Calculated properties

- formation of the OsO3⁺/F⁻ ion pair in electron collisions with free OsO3F molecules: ωB97M-V//ωB97X-D3(BJ) (remark: not checked against measurements) thermochemical threshold at 0 K 10.61 eV
- CH3C(CH)NCHCHNC(CH2)CH3 adsorbate on the Al/Ni-terminated NiAl(110) facet: optB88-vdW//rev-vdW-DF2 (remark: the same calculation in rev-vdW-DF2 missed its lab check) formation energy taking CH4(g), NH3(g) and H2(g) as reference states 8.37 eV
- HfF4(100), reaction Hf* + 4 F* + Htfac(g) → Hf vacancy + HfF3(tfac)(g) + HF(g) (tfac = trifluoroacetylacetonate) at a top Hf atom (originally bonded to 6 F), 1.52 nm² surface cell: RPBE//r2SCAN+rVV10 (remark: r2SCAN+rVV10 missed its lab check on which materials etch) energy of the overall reaction per atom removed 0.97 eV
- low quartz (SiO2), H_i–As_Si pair, overall spin moment 0 μB when the defect charge is 0, 1 μB when it is -1: HISS (remark: it has rearranged away from the named sites; one charge is never the lowest (negative U); one vibration describes it poorly; from an extrapolated curve; such barriers missed their lab check, and real ones can be far lower) Marcus barrier for electron capture in charge state 0 0.30 eV, Marcus barrier height for hole trapping at the defect with charge -1 2.29 eV
- zinc-blende Ge0.5Si0.5, Ag_Si: r2SCAN meta-GGA (remark: this charge state isn't settled) Bader charge of the Ag atom in charge state +1 -0.18 e
- reaction Al(CH3)(Cp)* → Al(CH3)* + (Cp)* on Al-terminated θ-CuAl2(001): rev-vdW-DF2 (remark: this method missed its lab check; a bond is so stretched that an adsorbate may be little more than its pieces) forward activation barrier from the adsorbed reactant 0.00 eV
- Si (Fd-3m), stretched along [100] with all other stress components relaxed to a constant 4 GPa hydrostatic pressure, stress and strain in excess of their hydrostatic values: r2SCAN meta-GGA strain enthalpy at 30% tensile strain 683.6 meV/atom
- a (110) superlattice of perovskite SrTiO3 and LaAlO3, 2 and 2 cation planes in turn, stress-free, space group P2/m, pseudocubic axes a ≤ b: DFT (PBEsol) (remark: the same calculation in r2SCAN+rVV10 missed its lab check; omits the quantum motion that keeps real SrTiO3 non-polar) soft phonon frequency for polarization along a 139 cm⁻¹, ω_soft (E ∥ b) 139 cm⁻¹, soft-mode wavenumber along c 149 cm⁻¹, soft-mode fraction of the ionic dielectric constant along a 0.10, fractional soft-mode contribution to ε_ion along b 0.11, c-axis soft-mode contribution normalized to the c-axis ionic dielectric constant 0.73
- CuAu-I ordered In0.5Ga0.5As (P-4m2), Pt_Ga, overall spin moment 0 μB when the defect charge is +1, 1 μB when it is 0: HISS + one-dimensional multiphonon theory with HSE06 coupling (remark: the spin is unsure; such values missed their lab check badly, and real capture can be far faster) hole capture cross-section σ_p at 300 K via direct multiphonon emission, defect charge q = 0 before capture 2.5e-14 cm²
- one Cu atom on freestanding single-layer graphene hosting a DV(555-777) defect: RPBE on r2SCAN+rVV10 geometries (remark: not checked against measurements) penetration barrier through the sheet from the landing site 3.88 eV
- appearance of I⁺ from gaseous RhOI2 under electron impact (co-products: RhOI + 2 e⁻): CCSD(T)//ωB97X-D3(BJ) (remark: not checked against measurements; some of this molecule's thresholds have a large triples correction; includes a large, rough spin-orbit shift) thermochemical threshold at 0 K 12.28 eV
- GaN, H_i–V_Ga pair, overall spin moment 2 μB when the defect charge is 0, 1 μB when it is -1: HISS (remark: the spin is unsure; from an extrapolated curve; such barriers missed their lab check, and real ones can be far lower) classical electron capture barrier at charge 0 from the configuration coordinate diagram 0.80 eV, classical h⁺ capture barrier (CCD curve crossing, q_initial = -1) 0.44 eV
- germanium replacing one molybdenum atom 4.6 Å beneath the silicon-terminated (10-11) face of hexagonal MoSi2: rev-vdW-DF2 (remark: this method missed its lab check on pure metals) substitution energy of Ge for Mo relative to bulk Ge and bulk Mo 4.52 eV
- m-HfO2, Ti_Hf, charge +1, spin 1/2, about C1 symmetry, nucleus: O with 3 Hf at 2.05 to 2.12 Å, 2.73 Å from the atom with the most spin: DD-PBE0 on HSE06 geometries isotropic hyperfine parameter a for ¹⁷O -2.21 MHz, ¹⁷O axial hyperfine parameter b with A∥ = a + 2b -4.20 MHz, C_Q(¹⁷O) -0.59 MHz, N↑ − N↓ in the atom's Voronoi cell 0.022 electrons
- the gas-phase reaction ZnMe(tBu) → ZnMe + tBu: a collision-limit estimate on PBE0-D3(BJ) (remark: not checked against measurements) common logarithm of an upper bound on the high-pressure-limit rate constant in s⁻¹ at 200 °C -6.1, common logarithm of an upper bound on the high-pressure-limit rate constant in s⁻¹ at 300 °C -1.7, common logarithm of an upper bound on the high-pressure-limit rate constant in s⁻¹ at 400 °C 1.4
- wurtzite AlN doped with Sc (33.3% of all cation sites), with the dopants filling adjacent c-planes in sequence, mechanically free, Al32Sc16N48 cell, homogeneous polarity inversion along the layered hexagonal pathway: r2SCAN meta-GGA spontaneous polarization P_s (half the switched charge along c) 119.2 μC cm⁻²
- Cu (Fm-3m), interstitial C, in the lowest form on its migration path: DFT (PBEsol) (remark: this method missed its lab check) relaxation volume ΔV_rel 8.9 Å³
- gas-phase dissociative electron attachment e⁻ + Si(NMe2)2(OH) → Si(NMe2)(OH) + NMe2⁻: PBE0-D3(BJ)//ωB97X-D3(BJ) (remark: not checked against measurements) thermochemical threshold at 0 K 1.51 eV
- Co/TiN(111) (Ti-terminated, clean), single adatom: rev-vdW-DF2 (remark: the same calculation in r2SCAN+rVV10 missed its lab check on barriers; the program warned about an electronic state; functionals disagree on its spin) surface migration energy by the hopping mechanism, easiest direction 0.160 eV
- CH2N* on Mo(110): RPBE//rev-vdW-DF2 (remark: the same calculation in rev-vdW-DF2 missed its lab check) formation energy taking CH4(g), NH3(g) and H2(g) as reference states 0.64 eV
- 4H-SiC (P63mc), Fe on Si's site, 4H polytype, charge 0, spin 2, on the hexagonal site of Si, about Cs symmetry, nucleus: C with 3 Si at 1.86 Å and 1 Fe at 1.98 Å, 1.98 Å from the atom with the most spin: HSE06 hybrid DFT ¹³C hyperfine tensor eigenvalue with the smallest absolute value 3.23 MHz, intermediate-magnitude principal value of the ¹³C hyperfine tensor 4.82 MHz, A(¹³C) principal value (largest in magnitude) 15.5 MHz, core spin-polarisation contribution to the ¹³C Fermi contact term -3.33 MHz
- AuAl (P2_1/m), C_i, lattice parameter β = 92 deg: LAK + defect scattering theory (remark: not checked against measurements; may depend on the cell's size) isotropic average of the dilute-limit defect resistivity per at.% 25.4 μΩ cm per at.%
- a regular Si-Si bond near the interface of SiO2 on Si0.75Ge0.25(001) strained to Si, 1.6 Å into the Si0.75Ge0.25 from interface 1, total charge +1, reaction: Si-H-Si → Si-Si + H on a nearby anion: HSE06 hybrid DFT (remark: one path at one site in one model; the products have a lower arrangement; not checked against measurements) activation energy of the reverse reaction 0.89 eV, energy of reaction (final minus initial state) 0.56 eV
- amorphous form of InGaZnO4, O atom (bonded to 2 In and 2 Zn; 3.49 Å from the defect) at an O vacancy holding two H (charge 0; as one H on metal and a hydroxyl; the missing O was bonded to 3 In; nearest metals In at 2.0 Å, In at 2.1 Å, In at 2.3 Å, Zn at 3.0 Å and Zn at 3.2 Å): HSE06 on r2SCAN geometries (remark: such values missed their lab check; a learned potential made the glass; it may ionize in a larger cell; includes a lasting rearrangement of the glass; the sign means little, as η is near 1) ¹⁷O quadrupolar coupling constant C_Q 2.25 MHz